Task: estimate the r2SCAN+rVV10 result for Tl5SrTiVS8 (space group P2_12_12, orthorhombic).
Answer: net spin moment 0.00 Bohr magnetons per atom

Task: estimate the DFT-HSE06 result for SiTe2 (space group Ibam).
Answer: net spin moment 0.00 Bohr magnetons per atom

Task: estimate the DFT-r2SCAN result for Ta4Ge4As3Se (space group P4mm, tetragonal).
Answer: net spin moment 0.00 Bohr magnetons per atom

Q: What does r2SCAN+rVV10 give for chalcopyrite silver indium ditelluride?
A: The net spin moment is 0.00 Bohr magnetons per atom.

Task: estimate the DFT-r2SCAN result for ScTi2B2N2 (space group P-3m1, trigonal).
Answer: net spin moment 0.00 Bohr magnetons per atom

Q: What does r2SCAN+rVV10 give for MgBe3Te4 (space group Pmn21)?
A: The net spin moment is 0.00 Bohr magnetons per atom.

Task: estimate the DFT-r2SCAN result for ternary skutterudite Ge3Ir2Se3 (space group R-3).
Answer: net spin moment 0.00 Bohr magnetons per atom

Q: What does DFT-HSE06 give for Ba2LaAs2Cl (space group P-3m1)?
A: The net spin moment is 0.00 Bohr magnetons per atom.

Task: estimate the r2SCAN+rVV10 result for ordered Hg0.2Cd0.4Zn0.4 (space group R-3m, rhombohedral).
Answer: net spin moment 0.00 Bohr magnetons per atom

Task: estimate the DFT-PBEsol result for La2BiO2 (space group I4/mmm).
Answer: net spin moment 0.00 Bohr magnetons per atom

Q: What does DFT-r2SCAN give for DyZrSb (space group I4/mmm, tetragonal) (remark: 4f moments left out; the magnetic order is undecided)?
A: The net spin moment is 0.07 Bohr magnetons per atom.

Task: estimate the DFT-r2SCAN result for ordered Mg0.5Zn0.5Ru (space group I4/mmm, tetragonal).
Answer: net spin moment 0.73 Bohr magnetons per atom

Q: What does r2SCAN+rVV10 give for CsRbCdSnTe4 (space group Fdd2, orthorhombic)?
A: The net spin moment is 0.00 Bohr magnetons per atom.

Q: What does r2SCAN+rVV10 give for ScZrAsTe (space group R3m, rhombohedral)?
A: The net spin moment is 0.00 Bohr magnetons per atom.

Task: estimate the DFT-r2SCAN result for Ba2La2HfTi3O10N2 (space group P1, triclinic).
Answer: net spin moment 0.00 Bohr magnetons per atom

Task: estimate the r2SCAN+rVV10 result for K2RuOsO6 (space group R3, rhombohedral).
Answer: net spin moment 0.00 Bohr magnetons per atom

Task: estimate the DFT-r2SCAN result for Ca2Y2OsIr7 (space group R3m, rhombohedral).
Answer: net spin moment 0.00 Bohr magnetons per atom

Task: estimate the r2SCAN+rVV10 result for CdTe (cadmium(II) telluride) (space group Pm-3n, cubic).
Answer: net spin moment 0.00 Bohr magnetons per atom

Q: What does DFT-r2SCAN give for Fe2IrH6 (space group P2_1/c, monoclinic)?
A: The net spin moment is 0.00 Bohr magnetons per atom.

Task: estimate the r2SCAN+rVV10 result for Ag2HgSnTe3S (space group Cm, monoclinic).
Answer: net spin moment 0.00 Bohr magnetons per atom

Task: estimate the DFT-PBEsol result for ZnGa5P6 (space group Cm, monoclinic).
Answer: net spin moment 0.00 Bohr magnetons per atom

Task: estimate the DFT-r2SCAN result for BaGa2Al2 (space group I4/mmm, tetragonal).
Answer: net spin moment 0.00 Bohr magnetons per atom

Q: What does r2SCAN+rVV10 give for LiSb2 (space group Fm-3m, cubic)?
A: The net spin moment is 0.00 Bohr magnetons per atom.

Task: estimate the DFT-r2SCAN result for Mo2GeSiAs2 (space group Cm, monoclinic).
Answer: net spin moment 0.00 Bohr magnetons per atom

Q: What does DFT-r2SCAN give for ZnSiCO (space group R3m, rhombohedral)?
A: The net spin moment is 0.00 Bohr magnetons per atom.

Task: estimate the r2SCAN+U result for AlCrO3 (space group R3c, rhombohedral).
Answer: net spin moment 0.60 Bohr magnetons per atom

Q: What does DFT-PBEsol give for Sc3Ru4Sn (space group Im-3m, cubic)?
A: The net spin moment is 0.00 Bohr magnetons per atom.

Task: estimate the DFT-r2SCAN result for Al5CN4 (space group R3m) (remark: the magnetic order is undecided).
Answer: net spin moment 0.04 Bohr magnetons per atom

Task: estimate the r2SCAN+rVV10 result for SrY2Te4 (space group P2/m, monoclinic).
Answer: net spin moment 0.00 Bohr magnetons per atom

Task: estimate the DFT-r2SCAN result for CaNi3O5 (space group P21/m).
Answer: net spin moment 0.00 Bohr magnetons per atom

Q: What does DFT-r2SCAN give for Cu2AlO2 (space group P-3m1, trigonal)?
A: The net spin moment is 0.00 Bohr magnetons per atom.

Task: estimate the optB86b-vdW result for Ge3As2 (space group R-3m).
Answer: net spin moment 0.00 Bohr magnetons per atom